I3 Ru1 in P-31m, #162; DFT-PBEsol; density of states N(E) averaged over approximately E_F ± 0.4 eV 1.023 states/eV per atom; spin polarisation in the vicinity of the Fermi level -3.82 %; maximum local spin moment 0.079 μ_B
Hf2 Se6 Ta1 in R-3, #148; SCAN+rVV10; density of states N(E) averaged over approximately E_F ± 0.4 eV 0.372 states/eV per atom
Y2Au4ZnGa3 in P-4m2, neutral Ga vacancy (5-fold site), 30-atom cell; DFT-HSE06; density of states N(E) averaged over approximately E_F ± 0.4 eV 0.408 states/eV per atom
Pd20 Te7 in R-3, #148, substitutional Cd on the Pd site (Cd_Pd) (site 3 of 4), 1 in every 20 substituted; vdW-DF-cx; density of states N(E) averaged over approximately E_F ± 0.4 eV 0.445 states/eV per atom
Nb5TiC6 in C2/m; DFT-r2SCAN; density of states N(E) averaged over approximately E_F ± 0.4 eV 0.336 states/eV per atom
TiPd2Au4 in C2/m, W substituting for Ti, 1 in 4; DFT-PBEsol; density of states N(E) averaged over approximately E_F ± 0.4 eV 0.459 states/eV per atom
Nb2GaC MAX phase in P63/mmc; DFT-r2SCAN; density of states N(E) averaged over approximately E_F ± 0.4 eV 0.397 states/eV per atom
Hf1 In1 Rh1 Ru1 in F-43m, #216, neutral Ru antisite on the Hf site (Ru_Hf), 32-site supercell; DFT-r2SCAN (remark: doubtful: the average over energy may be far from the value at the Fermi level itself, and can even change the other way); density of states N(E) averaged over approximately E_F ± 0.4 eV 0.373 states/eV per atom
Ag3 Cu1 in P4/nmm, #129, substitutional Au on the Cu site (Au_Cu), 25% Au doping; OFR2; density of states N(E) averaged over approximately E_F ± 0.4 eV 0.279 states/eV per atom
Au1 V5 in Cmmm, #65; WC; density of states N(E) averaged over approximately E_F ± 0.4 eV 1.037 states/eV per atom
As3 Sn1 Zn2 in Cc, #9; DFT (LDA); density of states N(E) averaged over approximately E_F ± 0.4 eV 0.390 states/eV per atom
Hf3 Mg5 in P4/mmm, #123, substitutional Pb on the Mg site (Pb_Mg) (site 3 of 3), 1 in every 20 substituted; DFT-PBEsol; density of states N(E) averaged over approximately E_F ± 0.4 eV 0.650 states/eV per atom